DFT results

r²SCAN predicts that La2Zn3In (Fmmm) has a formation energy of -0.46 eV atom⁻¹.